Simulation summary

Cl₂ on fluorinated m-HfO₂(1̄11), surface F density 18.3 × 10¹⁴ cm⁻², coverage 0.76 per nm², intact | r²SCAN+rVV10 (remark: the surface is metastable, as it has a lower form) | shortest bond from adsorbate Cl to surface Hf: 3.35 Å | largest change in Cl-Cl bond length on adsorption: 0.003 Å
Ge (germanium), Ge interstitial, at the measured lattice, charge +1, spin 1/2, about Cs symmetry, nucleus: Ge with 4 Ge at 2.43 to 2.50 Å, 3.63 Å from the atom with the most spin | PBEsol on HSE06 geometries (remark: this charge is never the stable one; the isotropic part lacks core polarization) | isotropic ⁷³Ge hyperfine coupling a: -22.3 MHz | axial ⁷³Ge hyperfine coupling b (A∥ = a + 2b): -2.82 MHz
amorphous phase of In-Ga-Zn-O with 1:3:2 cation stoichiometry, O atom (bonded to 2 In, 1 Ga and 1 Zn; 3.76 Å from the defect) at interstitial H (charge -1; as a hydroxyl; nearest metals Zn at 2.4 Å, In at 2.7 Å, In at 2.8 Å, Ga at 2.8 Å and Ga at 3.0 Å) | HSE06 on r²SCAN geometries (remark: such values missed their lab check; a learned potential made the glass; it may ionize in a larger cell; metals trap two of the electrons, and in HSE06 such forms are almost never as stable as charge +1; the sign means little, as η is near 1) | quadrupole coupling C_Q of ¹⁷O: -3.10 MHz
(110) ZnF₂ surface, ligand transfer F* + Si(CH3)4 → CH3* + SiF(CH3)3, which hands CH3 to a top Zn atom (originally bonded to 5 F), 1.65 nm² cell | transition-state theory on HSE06-D3(BJ)//r²SCAN+rVV10 (remark: r2SCAN+rVV10 missed its lab check on barriers) | log10 of the rate constant of crossing the barrier in s⁻¹ (from the adsorbed state, 150 °C): -9.0 | log10 of the rate constant of crossing the barrier in s⁻¹ (from the adsorbed state, 250 °C): -4.8 | log10 of the rate constant of crossing the barrier in s⁻¹ (from the adsorbed state, 350 °C): -1.9
single CO₂ molecule on freestanding monolayer h-BN with a pore formed by removing one N atom and its three neighbors and replacing the 6 edge atoms with O | r²SCAN+rVV10 | zero-point correction to the energy relative to the free gas (at the transition state for passing through): 0.040 eV
bare Ru(0001) slab, reaction TiCl4 → TiCl3* + Cl* at a full inhibitor layer of acetic acid (bound by AcOH → C2H3O2* + ½ H2; 7.6 per nm²), 1.57 nm² cell | r²SCAN+rVV10 (remark: not checked against measurements; the adsorbed precursor is ionized, so this holds only at about one per cell; the inhibitors move aside, over an unknown barrier) | activation barrier (from the adsorbed state): 2.17 eV
Al₂O₃-covered, cation-terminated In₀.₅Ga₀.₅As(001), Ga atom (bonded to 3 As at 2.38 to 2.44 Å; 3.2 Å from the defect's centre; 3.9 Å into the In0.5Ga0.5As from the interface) at an As vacancy (charge +1; 1.9 Å into the In0.5Ga0.5As from the interface) in a stack | r²SCAN ΔSCF on HSE06 geometries (remark: atoms' shifts narrowly missed their lab check; one small model of the interface; the alloy is an ordered stand-in) | core-level Ga 2p binding-energy shift (relative to the same atom without the defect): 0.46 eV
gaseous IrO2Cl, name: chlorodioxoiridium | PBE0-D3(BJ)//ωB97X-D3(BJ) (remark: not checked against measurements) | adiabatic ionization energy: 10.33 eV | vertical electron affinity: 2.25 eV | adiabatic electron affinity: 2.67 eV | anion vertical detachment energy: 2.97 eV
AlCl₃ on a Si(100)-(2×1) slab whose dimer atoms each carry one H, coverage 0.85 per nm², intact | r²SCAN+rVV10 (remark: not checked against measurements; counts from the monomer, though the vapour can be largely dimers) | adsorption energy (negative if bound): -0.74 eV
hexagonal niobium diboride, r2SCAN structure | HSE06 + Boltzmann transport with a constant mean free path (remark: the same calculation in r2SCAN missed its lab check) | apparent carrier density from the size of the mean Hall coefficient at 295 K: 5.19 ×10²² cm⁻³ | Hall mobility at 295 K per nm of mean free path: 1.99 cm²/(V s)
interstitial O in amorphous In-Ga-O with an In/Ga atomic ratio of 1/5, at a site where it rests at charge 0 as a peroxide ion, with O bonded to Ga at 1.85 Å, Ga at 2.34 Å, and O bonded to Ga at 1.96 Å, In at 2.18 Å, Fermi level at the conduction band minimum, against ½O2 | r²SCAN (remark: a learned potential made the glass; not checked against measurements, and a related check on crystals missed; one site in one model) | formation energy (charge 0): 0.87 eV
amorphous Ga-Zn-O with Ga:Zn = 2:1, O atom (bonded to 3 Zn; 2.89 Å from the defect) at an O vacancy holding one H (charge +1; as H on metal; the missing O was bonded to 2 Ga and 2 Zn; nearest metals Ga at 1.8 Å, Zn at 2.1 Å, Ga at 2.4 Å, Zn at 2.6 Å and Ga at 3.4 Å) | r²SCAN (remark: not checked against measurements; a learned potential made the glass; without the cell's charged background, about 0.2 eV higher per unit of positive charge; with the core hole its sign may differ) | initial-state O 1s binding-energy shift (relative to its element's mean in the defect-free film): -1.17 eV | initial-state O 1s binding-energy shift (relative to the same atom without the defect): 0.06 eV